Formula; System; Theory; Remark; Result
Ga on Mo's site in free-standing monolayer 2H-MoTe2; -; rev-vdW-DF2; such values missed their lab check; "trap level E_t − E_v (+1/0) 0.04 eV; trap depth E_c − E_t (+1/0) 1.07 eV; absolute (+1/0) transition level (vacuum level = 0) -5.04 eV; trap level E_t − E_v (0/-1) 0.60 eV; trap depth E_c − E_t (0/-1) 0.51 eV; absolute (0/-1) transition level (vacuum level = 0) -4.48 eV"
sphalerite (zinc(II) sulfide); substitutional Re impurity at the Zn site; r2SCAN with HSE06 band edges; "spin-orbit coupling matters here, and is left out; less sure for a partly filled d or f shell; a charge may not be stable; an unsure finite-size correction; the host's gap may be too narrow"; "trap level E_t − E_v (+3/+2) 0.26 eV; trap depth E_c − E_t (+3/+2) 3.11 eV"